Simulation summary

## diamond cubic Si in Fd-3m, Zn on Si's site next to a vacancy of Si, charge -2, spin 1, about C3v symmetry, nucleus: Si with 3 Si at 2.37 Å, with the most spin, mean of 3 alike
r2SCAN on HSE06 geometries results
remark: the isotropic part lacks core polarization
isotropic ²⁹Si hyperfine coupling a: -241 MHz
axial ²⁹Si hyperfine coupling b (A∥ = a + 2b): -16.9 MHz

## beta-N4Si3, titanium–vacancy defect pair (Ti_{Si}–V_{N}), charge -3, spin 1, on the N site with 3 Si at a mean 1.74 Å, about Cs symmetry, nucleus: Si with 4 N at 1.71 to 1.75 Å, 5.14 Å from the atom with the most spin, mean of 2 alike
DD-PBE0 on HSE06 geometries results
remark: the ground state is unsure; the isotropic part lacks core polarization
isotropic ²⁹Si hyperfine coupling a: -5.31 MHz
axial ²⁹Si hyperfine coupling b (A∥ = a + 2b): -0.28 MHz

## 4H-CSi, boron–boron defect pair (B_{C}–B_{Si}), 4H polytype, charge -1, spin 1/2, on the hexagonal site of Si and the quasi-cubic site of C, about Cs symmetry, nucleus: Si with 4 C at 1.89 to 1.92 Å, 3.05 Å from the atom with the most spin
DFT-HSE06 results
remark: the isotropic part lacks core polarization
isotropic ²⁹Si hyperfine coupling a: -10.8 MHz
axial ²⁹Si hyperfine coupling b (A∥ = a + 2b): -2.38 MHz